DFT results

KSc24Te27 (space group C2/m) by r2SCAN+rVV10 -> shear modulus 36 GPa, Young's modulus 90 GPa
CaPtCu4 (space group P-6m2) by r²SCAN -> shear modulus 48 GPa, Young's modulus 128 GPa
Co7Al3 (space group C2/m) by r²SCAN -> shear modulus 108 GPa, Young's modulus 270 GPa
Zn₂SbBr₂ (space group P2₁, #4) by r²SCAN -> shear modulus 18 GPa, Young's modulus 44 GPa
SnGe20Si11 (space group I-42m) by r²SCAN -> shear modulus 59 GPa, Young's modulus 142 GPa
Sc₄Hf₃Zr₂C₆N₂HF (space group R3m, #160) by r²SCAN -> shear modulus 120 GPa, Young's modulus 285 GPa
HgMoO4 (space group Cmcm) by r2SCAN+U -> shear modulus 8 GPa, Young's modulus 22 GPa
TlAl₇Cr₈Sb₈O₄₈ (space group Cmm2, #35) by r²SCAN -> shear modulus 108 GPa, Young's modulus 281 GPa
Na₄MgGa₂SnO₈ (space group P2/m, #10) by r2SCAN+rVV10 -> shear modulus 81 GPa, Young's modulus 199 GPa
Hf2BSb (space group P63/mmc) by r²SCAN -> shear modulus 71 GPa, Young's modulus 180 GPa
Ba₂La₃Zn₄ (space group I4/mmm, #139) by r2SCAN+rVV10 -> shear modulus 15 GPa, Young's modulus 38 GPa
RhIr₃Si₂ (space group P4̄m2, #115) by r²SCAN -> shear modulus 64 GPa, Young's modulus 178 GPa